First-principles data

Ir2S3 (iridium(III) sulfide) in #60, valence-band holes; HSE06 with spin–orbit coupling; Seebeck coefficient at 600 K (doping 1e+18 per cm³): 581 μV/K; Seebeck coefficient at 600 K (doping 1e+19 per cm³): 385 μV/K; Seebeck coefficient at 600 K (doping 1e+20 per cm³): 206 μV/K; Seebeck coefficient at 600 K (doping 1e+21 per cm³): 99 μV/K
Li2Sn(OH)6 (lithium hexahydroxostannate) in #14, electrons as charge carriers; r2SCAN with spin–orbit coupling; Seebeck coefficient at 600 K (doping 1e+18 per cm³): -493 μV/K; Seebeck coefficient at 600 K (doping 1e+19 per cm³): -297 μV/K; Seebeck coefficient at 600 K (doping 1e+20 per cm³): -124 μV/K
Sr3CaO4 in Cmmm, electrons; r2SCAN with spin–orbit coupling; Seebeck coefficient at 600 K (doping 1e+18 per cm³): -606 μV/K; Seebeck coefficient at 600 K (doping 1e+19 per cm³): -409 μV/K; Seebeck coefficient at 600 K (doping 1e+20 per cm³): -220 μV/K; Seebeck coefficient at 600 K (doping 1e+21 per cm³): -74 μV/K
ordered Mg0.2Cd0.8Se in #160, valence-band holes; r2SCAN with spin–orbit coupling; Seebeck coefficient at 600 K (doping 1e+18 per cm³): 578 μV/K; Seebeck coefficient at 600 K (doping 1e+19 per cm³): 382 μV/K; Seebeck coefficient at 600 K (doping 1e+20 per cm³): 205 μV/K; Seebeck coefficient at 600 K (doping 1e+21 per cm³): 89 μV/K
hexagonal gallium(III) sulfide, valence-band holes; HSE06 with spin–orbit coupling; Seebeck coefficient at 600 K (doping 1e+18 per cm³): 690 μV/K; Seebeck coefficient at 600 K (doping 1e+19 per cm³): 492 μV/K; Seebeck coefficient at 600 K (doping 1e+20 per cm³): 296 μV/K; Seebeck coefficient at 600 K (doping 1e+21 per cm³): 109 μV/K
AlGa2Sb3 in #119, valence-band holes; r2SCAN with spin–orbit coupling (remark: The undoped crystal's own electrons and holes change the coefficient by 10 μV/K or more up to 10¹⁹ per cm³ at 900 K, and the second set's often at heavier doping and lower temperature too. Those values hang on the gap, and on giving electrons and holes the same relaxation time. r2SCAN usually makes a gap too narrow. HSE06 gives these bands a gap of 0.96 eV); Seebeck coefficient at 600 K (doping 1e+18 per cm³): 496 μV/K; Seebeck coefficient at 600 K (doping 1e+19 per cm³): 305 μV/K; Seebeck coefficient at 600 K (doping 1e+20 per cm³): 137 μV/K; Seebeck coefficient at 600 K (doping 1e+21 per cm³): 54 μV/K
SnPtTe in #29, valence-band holes; r2SCAN with spin–orbit coupling (remark: The undoped crystal's own electrons and holes change the coefficient by 10 μV/K or more up to 10¹⁹ per cm³ at 300 K, up to 10²⁰ at 600 K and up to 10²⁰ at 900 K, and the second set's often at heavier doping and lower temperature too. Those values hang on the gap, and on giving electrons and holes the same relaxation time. r2SCAN usually makes a gap too narrow. HSE06 gives these bands a gap of 0.17 eV); Seebeck coefficient at 600 K (doping 1e+18 per cm³): 89 μV/K; Seebeck coefficient at 600 K (doping 1e+19 per cm³): 122 μV/K; Seebeck coefficient at 600 K (doping 1e+20 per cm³): 215 μV/K; Seebeck coefficient at 600 K (doping 1e+21 per cm³): 100 μV/K
GaYO3 in #15, valence-band holes; r2SCAN with spin–orbit coupling; Seebeck coefficient at 600 K (doping 1e+18 per cm³): 715 μV/K; Seebeck coefficient at 600 K (doping 1e+19 per cm³): 516 μV/K; Seebeck coefficient at 600 K (doping 1e+20 per cm³): 320 μV/K; Seebeck coefficient at 600 K (doping 1e+21 per cm³): 134 μV/K
CdCu2SiSe4 in #121, valence-band holes; HSE06 with spin–orbit coupling; Seebeck coefficient at 600 K (doping 1e+18 per cm³): 641 μV/K; Seebeck coefficient at 600 K (doping 1e+19 per cm³): 444 μV/K; Seebeck coefficient at 600 K (doping 1e+20 per cm³): 257 μV/K; Seebeck coefficient at 600 K (doping 1e+21 per cm³): 121 μV/K
CdC10N2H8I2 in #65, electrons as charge carriers; HSE06 with spin–orbit coupling; Seebeck coefficient at 600 K (doping 1e+18 per cm³): -716 μV/K; Seebeck coefficient at 600 K (doping 1e+19 per cm³): -518 μV/K; Seebeck coefficient at 600 K (doping 1e+20 per cm³): -320 μV/K; Seebeck coefficient at 600 K (doping 1e+21 per cm³): -120 μV/K
Dion–Jacobson layered perovskite Nb3Ba2CsO10, valence-band holes; r2SCAN with spin–orbit coupling; Seebeck coefficient at 600 K (doping 1e+18 per cm³): 718 μV/K; Seebeck coefficient at 600 K (doping 1e+19 per cm³): 520 μV/K; Seebeck coefficient at 600 K (doping 1e+20 per cm³): 325 μV/K; Seebeck coefficient at 600 K (doping 1e+21 per cm³): 154 μV/K
Zr3Ni4Ge4 in Immm, holes; HSE06 with spin–orbit coupling; Seebeck coefficient at 600 K (doping 1e+18 per cm³): 19 μV/K; Seebeck coefficient at 600 K (doping 1e+19 per cm³): 19 μV/K; Seebeck coefficient at 600 K (doping 1e+20 per cm³): 20 μV/K; Seebeck coefficient at 600 K (doping 1e+21 per cm³): 27 μV/K
Cr2PbRb2O8 in #166, valence-band holes; HSE06 with spin–orbit coupling (remark: The holes are so heavy that they may hop rather than move in bands, which the calculation assumes); Seebeck coefficient at 600 K (doping 1e+18 per cm³): 811 μV/K; Seebeck coefficient at 600 K (doping 1e+19 per cm³): 613 μV/K; Seebeck coefficient at 600 K (doping 1e+20 per cm³): 414 μV/K; Seebeck coefficient at 600 K (doping 1e+21 per cm³): 212 μV/K
SrSF in #64, electrons as charge carriers; HSE06 with spin–orbit coupling; Seebeck coefficient at 600 K (doping 1e+18 per cm³): -783 μV/K; Seebeck coefficient at 600 K (doping 1e+19 per cm³): -585 μV/K; Seebeck coefficient at 600 K (doping 1e+20 per cm³): -386 μV/K; Seebeck coefficient at 600 K (doping 1e+21 per cm³): -182 μV/K
PdBr2 (palladium(II) bromide) in #15, electrons as charge carriers; HSE06 with spin–orbit coupling; Seebeck coefficient at 600 K (doping 1e+18 per cm³): -639 μV/K; Seebeck coefficient at 600 K (doping 1e+19 per cm³): -441 μV/K; Seebeck coefficient at 600 K (doping 1e+20 per cm³): -252 μV/K; Seebeck coefficient at 600 K (doping 1e+21 per cm³): -107 μV/K
SbSiSe3 in R-3, holes; HSE06 with spin–orbit coupling; Seebeck coefficient at 600 K (doping 1e+18 per cm³): 557 μV/K; Seebeck coefficient at 600 K (doping 1e+19 per cm³): 360 μV/K; Seebeck coefficient at 600 K (doping 1e+20 per cm³): 176 μV/K; Seebeck coefficient at 600 K (doping 1e+21 per cm³): 61 μV/K